Compound  Symmetry  Method  Result
Mg2CdTe3  Cc  HSE06  theoretical minimum vertical gap between the valence and conduction bands 2.71 eV; theoretical band gap including spin-orbit coupling 2.42 eV
Bi₂AlO₅  P1  r2SCAN+rVV10  theoretical minimum vertical gap between the valence and conduction bands 1.38 eV